First-principles data

Crystal	Space group	Case	Functional	Remark	Result
β-cristobalite SiO2	I-42d	+1.6% biaxial strain in the (001) plane	BKS (force field)	doubtful	energy relative to the unstrained structure 3.650 meV atom⁻¹; half-trace of the in-plane stress tensor (compression negative) 2.155 GPa
tetragonal Ba3Hf2O7	I4/mmm	biaxially strained by +1.5% in the (100) plane	r2SCAN+D3(BJ)-ATM	-	energy relative to the unstrained structure 6.256 meV atom⁻¹; half-trace of the in-plane stress tensor (compression negative) 4.100 GPa
Ga2SiSe	I-42d	+1% biaxial strain in the (100) plane, other dimensions held	SevenNet-l3i5 (machine-learned potential)	-	energy relative to the unstrained structure 1.961 meV atom⁻¹; half-trace of the in-plane stress tensor (compression negative) 1.245 GPa
Li4OBr2	I4/mmm	+1.5% uniaxial strain along [110]	DFT (PBEsol)	-	energy relative to the unstrained structure 0.678 meV atom⁻¹; σ (uniaxial, tension positive) 0.979 GPa
zinc-blende InP	F-43m	+3.6% shear strain between [001] and [110]	r2SCAN+D3(BJ)	-	energy relative to the unstrained structure 4.805 meV atom⁻¹; shear stress τ 1.684 GPa
tetragonal Ag2CdSiSe4	I-42m	-0.5% uniaxial strain parallel to [001]	rMS-RPBEl	-	energy relative to the unstrained structure 0.073 meV atom⁻¹; σ (uniaxial, tension positive) -0.143 GPa
orthorhombic InGa3N4	Amm2	biaxially strained by -2% in the (001) plane	DFT (r2SCAN)	-	energy relative to the unstrained structure 7.660 meV atom⁻¹; half-trace of the in-plane stress tensor (compression negative) -4.897 GPa
tetragonal CsRb2KH4	P4/mmm	biaxially strained by -4.5% in the (001) plane	PET-OMat-S (machine-learned potential)	-	energy relative to the unstrained structure 11.42 meV atom⁻¹; half-trace of the in-plane stress tensor (compression negative) -1.614 GPa
orthorhombic Sc3GaN4	Pmmm	biaxially strained by +2.4% in the (010) plane	PET-OMat-S (machine-learned potential)	-	energy relative to the unstrained structure 14.19 meV atom⁻¹; half-trace of the in-plane stress tensor (compression negative) 8.059 GPa
Ge2SSe3	Cm	-3.6% biaxial strain in the (001) plane	rVV10	-	energy relative to the unstrained structure 15.20 meV atom⁻¹; half-trace of the in-plane stress tensor (compression negative) -2.526 GPa
InGaAl2P2Sb2	P2	+1.2% biaxial strain in the (001) plane	DFT (PBEsol)	-	energy relative to the unstrained structure 2.054 meV atom⁻¹; half-trace of the in-plane stress tensor (compression negative) 1.059 GPa
rhombohedral MgInAlO4	R3m	+1% uniaxial strain parallel to [0001]	MACE-MPA-0 (machine-learned potential)	-	energy relative to the unstrained structure 0.703 meV atom⁻¹; σ (uniaxial, tension positive) 1.961 GPa
tetragonal BaO2	I4/mmm	-1.5% biaxial strain in the (110) plane	DFT (r2SCAN)	-	energy relative to the unstrained structure 4.615 meV atom⁻¹; half-trace of the in-plane stress tensor (compression negative) -2.710 GPa
InGaAl3N5	R3m	+3% biaxial strain in the (0001) plane	DFT (PBEsol)	-	energy relative to the unstrained structure 24.56 meV atom⁻¹; half-trace of the in-plane stress tensor (compression negative) 10.91 GPa
orthorhombic distrontium copper trioxide (Sr2CuO3)	Immm	biaxially strained by +2% in the (010) plane	PET-OMAD-S (machine-learned potential)	-	energy relative to the unstrained structure 6.767 meV atom⁻¹; half-trace of the in-plane stress tensor (compression negative) 3.652 GPa
rhombohedral InGaAl2O6	R-3	+1% uniaxial strain parallel to [0001]	DFT (r2SCAN)	-	energy relative to the unstrained structure 0.900 meV atom⁻¹; σ (uniaxial, tension positive) 2.736 GPa
orthorhombic Al3PAsSb	C222	uniaxial strain ∥ [010]: -3%, transverse dimensions constant	DFT (r2SCAN)	-	energy relative to the unstrained structure 7.499 meV atom⁻¹; σ (uniaxial, tension positive) -3.343 GPa
Mg2Si2PSbAs2	C2	+3% biaxial strain in the (001) plane, other dimensions held	DFT (PBEsol)	-	energy relative to the unstrained structure 17.94 meV atom⁻¹; half-trace of the in-plane stress tensor (compression negative) 3.757 GPa
MgBiO3	R-3	-1% biaxial strain in the (10-10) plane	r2SCAN+D4	-	energy relative to the unstrained structure 2.082 meV atom⁻¹; half-trace of the in-plane stress tensor (compression negative) -2.515 GPa
LiCdPTe4	I-4	-2.4% uniaxial strain along [110]	DFT (r2SCAN)	-	energy relative to the unstrained structure 0.993 meV atom⁻¹; σ (uniaxial, tension positive) -0.385 GPa
Cu2ZnSnS4	P-42m	-2.4% biaxial strain in the (001) plane	PET-OMAD-S (machine-learned potential)	-	energy relative to the unstrained structure 5.631 meV atom⁻¹; half-trace of the in-plane stress tensor (compression negative) -1.970 GPa
LiNbO3-type zinc metagermanate	R3c	-2% uniaxial strain parallel to [11-20]	PET-OMAD-S (machine-learned potential)	-	energy relative to the unstrained structure 3.574 meV atom⁻¹; σ (uniaxial, tension positive) -6.019 GPa
monoclinic hafnium(IV) oxide	-	under biaxial strain of +2% in the (010) plane, other dimensions fixed	DFT (r2SCAN)	-	energy relative to the unstrained structure 11.96 meV atom⁻¹; half-trace of the in-plane stress tensor (compression negative) 8.722 GPa
monoclinic La6Sb3Se2S	C2/m	-1.5% uniaxial strain parallel to [010]	CHGNet 0.3.0 (machine-learned potential)	-	energy relative to the unstrained structure 1.705 meV atom⁻¹; σ (uniaxial, tension positive) -1.229 GPa